RPBE gives Ta2O5 (Cmmm) a harmonic mean of the directional hole effective masses of 2.264 m_e.
DFT-r2SCAN predicts that rhombohedral TiNbN₂ (R3̄m) has a mean density of states in a window of roughly ±0.2 eV centred on E_F of 0.406 states/eV per atom and a ⟨v_F⟩ of 7.263 10⁵ m/s.
DFT-r2SCAN gives monoclinic NaSiVO₅ (C2/c) a largest on-site spin moment of 0.000 μB.
CHGNet 0.3.0+D3(BJ) (machine-learned potential) gives trigonal Cu₂InScO₄ (P3̄1m) (uniaxially strained by +3% along [0001], zero transverse strain) a total energy per atom referenced to zero strain of 10.37 meV atom⁻¹ and a tension-positive uniaxial stress of 8.201 GPa.
DFT (LDA) gives rhombohedral HfWCSi (R3m) (remark: doubtful: it includes the strain energy of another functional's geometry) an enthalpy of formation of -0.4 eV/atom.
DFT-PBE predicts that ScInN2 (P-3m1) (+1.2% uniaxial strain along [0001]) (remark: without LO-TO splitting) has a top zone-centre optical mode of 603 cm-1.
DFT-PBE predicts that triclinic MgCdZn₂O₄ (P1) (P1 site ordering, fraction of unlike pairs = 73%) has an average electron effective mass of 0.18 m_e.
HSE06@PBE predicts that tetragonal Na₄SnS₄ (P4̄2₁c) (-1% uniaxial deformation along [110]) has a calculated band gap of 3.0 eV. Experiment gives unstrained Na4SnS4 (tetragonal, second modification) a band gap of 3.25 eV.
GW (G0W0 from PBE) predicts that CsSrF3 (Pm-3m) has a calculated smallest direct gap of 9.476 eV.
DFT-PBEsol gives trigonal Cd₂HgTe₃ (P3m1) a calculated band gap of 0.0 eV.
DFT-r2SCAN predicts that ω-Ti has a frequency of the lowest Γ-point optical mode (negative values denote imaginary frequencies) of 154.1 cm-1.
DFT-PBEsol predicts that cubic BaTiO₃ (Pm3̄m) (ε_biax = +0.75% in the (001) plane) (remark: doubtful) has a harmonic mean of the directional hole effective masses of 1.112 m_e.
SCAN gives LuBiAl2O6 (R3) (remark: doubtful: it includes the strain energy of another functional's geometry) an enthalpy of formation of -2.9 eV/atom.
DFT-PBEsol predicts that tetragonal KCu₄S₃ (P4/mmm) has a V/N of 17 Å^3/atom.
SCAN gives L12 Pt₃Pb (Pm3̄m) (remark: doubtful) a ⟨v_F⟩ of 3.266 10⁵ m/s.
DFT-PBE predicts that C15 CaPd₂ has a V/N of 19 Å^3/atom.
DFT-PBEsol predicts that a sheet of FePS3 (remark: doubtful) has a workfunction of 4.9 eV.
PBE+U gives SrDyMn2O5 (P4/nmm) a V/N of 13 Å^3/atom.
GFN1-xTB (tight binding) predicts that hexagonal BN (P6̄m2) (+2% (0001) biaxial strain, out-of-plane dimension fixed) has a frequency of the lowest Γ-point optical mode (negative values denote imaginary frequencies) of 14.06 cm-1.
DFT-r2SCAN gives Si7C9 (Pmm2) (at 0.5 GPa) a mean density of states in a window of roughly ±0.4 eV centred on E_F of 0.051 states/eV per atom.
DFT-r2SCAN predicts that wurtzite SiGe (P63mc) has a V/N of 21 Å^3/atom.
PET-OMat-S (machine-learned potential) predicts that rhombohedral AgCuAl₂ (R3m) has an enthalpy of formation of 0.0 eV/atom.
r2SCAN+D3(BJ) gives a 2D slab of InGaSSe an electron affinity χ of 4.5 eV.
DFT (LDA) gives CuSnO2 (P4mm) (remark: doubtful: it relaxed to a cell whose proportions differ from the given one's by over 8%; without LO-TO splitting) a top zone-centre optical mode of 550 cm-1.